formula & symmetry & functional & remark & ΔE$_{mix}$ vs. Immm Hf$_{2}$PdSi$_{2}$ and Immm Ta$_{2}$PdSi$_{2}$ [meV per atom] \\
\hline
HfTa3Pd2Si4 & Cm & optB88-vdW & doubtful: it includes the strain energy of another functional's geometry & -10.97 \\